First-principles data

With DFT-PBEsol, we obtain for Pca2₁ HfO2 with La on 6.25% and Nb on 6.25% of the cation sites ((001) film at -2% biaxial strain, one quasi-random Hf28La2Nb2O64 cell, lowest unconstrained path found for polarization reversal in 32 formula units) (remark: not checked against measurements) a ferroelectric switching energy barrier of 29.1 meV per formula unit.

Calculations on Mo on Zn's site in wurtzite ZnO in P63mc (charge +3, 1 unpaired electron, no free-carrier scattering, 1e20 defects/cm³, averaged over directions) with r2SCAN + T-matrix and Boltzmann transport (remark: this method missed its lab check on dopants that give free carriers; the defect's scattering is probably a little low; leaves out scattering by the defect's spin or reorientation) yield a κL (300 K, boundary MFP 20 nm) of 7.65 W m-1 K-1, a κL (300 K, boundary MFP 100 nm) of 12.0 W m-1 K-1 and a κL (300 K, boundary MFP 1000 nm) of 16.9 W m-1 K-1.

Calculations on the solute Al on the (111) surface of Rh in Fm-3m (unreconstructed, with the B step (close-packed, with a triangular microfacet), on the vicinal (332) surface with terraces 12.3 Å wide, one Al per 8.0 Å of step, with Al in place of a top-layer Rh atom in the terrace's middle) with DFT-PBEsol (remark: converged only to about 0.04 eV) yield a work function change relative to the clean surface of 0.05 eV.

Calculations on a Si atom (in H2ISi; bonded to 2 H and I, and to Ge of the surface) of reacted SiH2I2 (split into H2ISi (on Ge) and I (on Si)) on Si0.5Ge0.5(100) with Si–OH and Ge–H on every dimer, alternating sides along the dimer row (coverage 0.82 per nm²) with r2SCAN ΔSCF on r2SCAN+rVV10 geometries (remark: its lab check passed, but had no case like this; one random arrangement of the alloy; other products may be lower) yield a Si 2p3/2 core-level binding energy (CLBE, from the surface's pre-adsorption vacuum level, aligned to one measured peak) of 105.22 eV, a ΔBE(Si 2p3/2) vs. the substrate peak of 1.58 eV, a Si 2p3/2 initial-state shift vs. the substrate line of 0.77 eV and a final-state relaxation term in BE(Si 2p3/2) − BE(substrate Si 2p3/2) of 0.81 eV.

With r2SCAN+rVV10, we obtain for a surface Ir atom (bonded to 9 Ir, and to Cl of the adsorbate; level with the adsorbate-free surface's top heavy atom; one of 6 alike) beside the adsorbed product of the step WCl4* → WCl3* + Cl* (earlier: WCl5 dissociates at its bond to Cl) on bare Ir(111) (coverage 0.98 per nm²) (remark: the product may have lower forms) a shortest Ir-Ir bond distance of 2.62 angstrom, a largest bonded Ir–Ir distance of 2.80 angstrom and an Ir–Cl(ads) bond length of 2.53 angstrom.

Calculations on a Ti atom (in C6H18N3Ti; bonded to 3 N, and to Ta of the surface) of the adsorbed product of the step Ti(NMe2)4 → Ti(NMe2)3* + NMe2* on bare Ta(110) (coverage 0.81 per nm²) with r2SCAN+rVV10 (remark: the product may have lower forms) yield a smallest bond length d(Ti–N) of 1.90 angstrom, a length of the longest titanium–nitrogen bond of 2.07 angstrom, a r(Ti_ads–Ta_surf) of 2.75 angstrom and a height along the surface normal, measured from the adsorbate-free slab's topmost heavy atom of 2.5 angstrom.

With DFT-r2SCAN, we obtain for the 16 O atoms (those within 4 Å of the defect) at an O vacancy holding one H (charge -1; as H on metal; the missing O was bonded to 2 In and 1 Ga; nearest metals Ga at 1.5 Å, In at 2.0 Å, In at 2.6 Å, In at 3.2 Å and Ga at 3.2 Å) in amorphous oxide of In and Ga in the atomic ratio 2:1 (remark: not checked against measurements; a learned potential made the glass; it may ionize in a larger cell; metals trap two of the electrons, and in HSE06 such forms are almost never as stable as charge +1; without the cell's charged background, about 0.2 eV higher per unit of positive charge) a site-averaged initial-state O 1s CLBE shift relative to the same sites without the defect of -0.06 eV.

Calculations on an O atom (bonded to 1 In, 1 Ga and 2 Zn; 2.60 Å from the defect) at an O vacancy holding one H (charge +1; as H on metal; the missing O was bonded to 2 Ga and 1 Zn; nearest metals Ga at 1.8 Å, Ga at 1.9 Å, Zn at 2.2 Å, Ga at 2.9 Å and Zn at 3.4 Å) in amorphous In-Ga-Zn-O (In:Ga:Zn = 1:3:2) with LAK on r2SCAN geometries (remark: such values missed their lab check; a learned potential made the glass) yield a ¹⁷O quadrupolar coupling constant C_Q of -1.93 MHz.

With rev-vdW-DF2//r2SCAN+rVV10, we obtain for the ligand transfer O* + BBr3 → O-BBr2* + Br*, which hands Br to a top Hf atom (originally bonded to 5 O) on adsorbate-free amorphous HfO2 (1.19 nm² cell) (remark: not checked against measurements; one patch of a glass that a learned potential made) a reactant adsorption energy before reaction (negative means binding) of -2.13 eV and a reaction energy ΔEr from the isolated reactants to the product of -3.17 eV.

Calculations on a Zn atom (bonded to 4 O; 3.92 Å from the defect) at an O vacancy holding one H (charge -1; as H on metal; the missing O was bonded to 4 In; nearest metals In at 1.7 Å, In at 2.4 Å, In at 2.4 Å, In at 2.8 Å and Zn at 3.4 Å) in amorphous oxide of In and Zn in the atomic ratio 5:1 with HSE06 on r2SCAN geometries (remark: such values missed their lab check; a learned potential made the glass; metals trap two of the electrons, and in HSE06 such forms are almost never as stable as charge +1) yield a ⁶⁷Zn quadrupole coupling C_Q (eQV_zz/h) of -22.5 MHz.

Calculations on interstitial H near the interface of Si2N2O on Si(001) (5.6 Å into the Si from interface 1, bonded to 2 Si at charge +1, bonded to 1 Si at charge -1, Fermi level at the VBM of Si, against H2 molecules) with HISS (remark: one site in one model; its depth differs with its charge; not checked against measurements) yield a formation energy (q = -1) of 2.78 eV.

Calculations on the reaction Cu(hfac)(cod)(g) + 1/2 HCOOH(g) → Cu(s) + Hhfac(g) + cod(g) + 1/2 CO2(g) (Hhfac: hexafluoroacetylacetone (enol), cod: 1,5-cyclooctadiene, hfac: hexafluoroacetylacetonate) with RPBE//rev-vdW-DF2 (remark: this method missed its lab check, putting depositions too far uphill) yield a reaction energy without zero-point or thermal corrections of -0.33 eV, a reaction free energy ΔG(T = 200 °C, pi = 1 bar for each gas) of -1.16 eV, a reaction free energy ΔG(T = 300 °C, pi = 1 bar for each gas) of -1.32 eV and a reaction free energy ΔG(T = 400 °C, pi = 1 bar for each gas) of -1.48 eV.